Computed values

r2SCAN+rVV10 gives In3GaSb4 (P-43m, #215) an E_form of -0.19 eV/atom.